Simulation summary

Task: estimate the HSE06 on r2SCAN+rVV10 geometries result for m-phase HfO₂ (P21/c) containing scandium at 6.25% and tantalum at 6.25% of all cations (stress-free, one quasi-random Hf28Sc2Ta2O64 cell) (remark: not checked against measurements).
Answer: energy relative to the polar orthorhombic Pca2_1 phase -69.7 meV per formula unit

Q: What does harmonic transition-state theory on optB88-vdW//rev-vdW-DF2 give for the reaction Ru(EtCp)(dmpd)* → Ru(EtCp)* + dmpd* on Ru(0001) precovered with 1.3 (EtCp) per nm² (1.59 nm² cell, dmpd: 2,4-dimethylpentadienyl) (remark: the same calculation in rev-vdW-DF2 missed its lab check on clean surfaces' barriers; only an estimate, as no saddle converged; may be too fast, as any rise to the separated fragments isn't counted)?
A: The log10 of the rate constant of the forward reaction in s⁻¹ at 200 °C is -8.5, the log10 of the rate constant of the forward reaction in s⁻¹ at 300 °C is -4.5, the log10 of the rate constant of the forward reaction in s⁻¹ at 400 °C is -1.8 and the log10(reaction probability per collision from the gas) at 300 °C, site blocking by the layer ignored is -11.0.

Task: estimate the r²SCAN result for a Zn atom (bonded to 4 O at 1.97 to 1.98 Å) in amorphous In-Zn mixed oxide with a molar In-to-Zn ratio of 1:3 (defect-free, quenched sample 1) (remark: such values missed their lab check; a learned potential made the glass).
Answer: QCC C_Q for Zn-67 18.0 MHz and ηQ 0.67

Task: estimate the scalar-relativistic Hartree-Fock result for a single gas-phase pair of neutral Cr and Sn atoms (lowest electronic state found, relative to the separate atoms) (remark: not checked against measurements).
Answer: V(r = 0.7 Å) 611.8 eV, V(r = 0.8 Å) 377.2 eV, V(r = 0.9 Å) 246.5 eV, V(r = 1 Å) 166.8 eV, V(r = 1.1 Å) 112.5 eV and V(r = 1.2 Å) 76.08 eV